| Compound | Case | Functional | Remark | Result |
|---|---|---|---|---|
| amorphous Si3N4 with 4.3 NH2 and 4.3 NH per nm², carrying the product of N-H* + Ru(C6H6)(chd) → N-Ru(C6H6)(chd·H)* | reaction Ru(C6H6)(chd·H)* + H2 → Ru(chd·H)(H2)* + C6H6 (with the co-reactant's H-H bond parted), 1.16 nm² surface unit cell | r2SCAN+rVV10 | one patch of a glass that a learned potential made; the precursor's own reaction is doubtful; the slab has a lower form | Ru–H separation at the saddle point for the bond that forms 2.44 angstrom; Ru-C interatomic distance at the TS geometry (shorter of two bonds broken in the reaction) 2.15 angstrom; longer of the two scissile Ru–C bond lengths in the TS geometry 2.20 angstrom; lower bound on the imaginary frequency of the transition state 285 cm-1; zero-point energy of the transition state less that of the separated reactants 0.11 eV |
| oxygen-vacancy–fluorine complex near the interface of an amorphous HfO₂ film on amorphous InGaZn₄O₇ | 2.7 Å from interface 1 on the amorphous InGaZn₄O₇ side | HSE06 | one site in one model; includes a wider rearrangement of the stack; a lower structure may be missing; not checked against measurements | EB, positive when bound, relative to interstitial F 6.1 Å deep in amorphous InGaZn₄O₇, EF = E_VBM of amorphous InGaZn₄O₇ 1.10 eV; F binding energy relative to interstitial F 6.1 Å into a-InGaZn₄O₇, positive if bound, EF at midgap of a-InGaZn₄O₇ 1.10 eV; binding energy versus interstitial F 6.1 Å into amorphous InGaZn₄O₇, positive if bound, n-type limit with EF at the a-InGaZn₄O₇ CBM 1.10 eV |